Simulation summary

| formula | symmetry | case | method | remark | surface energy per unit area [J/m2] | observed |
|---|---|---|---|---|---|---|
| Y<sub>2</sub>O<sub>3</sub>(0001) surface | #167 | t<sub>film</sub> = 10.1 Å | DFT (LDA) | doubtful: it includes the strain energy of another functional's geometry | 1.68 | Y2O3 (cubic, Ia-3): mean surface energy = 1.66 J/m² (surface enthalpy) |